melt-quenched amorphous InGaZnO₄ (quench rate 3 K/ps), O atom (bonded to 1 In, 2 Ga and 1 Zn at 1.87 to 2.51 Å), defect-free, quenched sample 3 by r2SCAN meta-GGA (remark: such values missed their lab check; a learned potential made the glass) → C_Q(¹⁷O) 3.89 MHz, electric-field-gradient (EFG) asymmetry η 0.75